| compound | space group | method | atomic volume [Å³ per atom] |
|---|---|---|---|
| Pd3P2O8 | P-1 | DFT (r2SCAN) | 14 |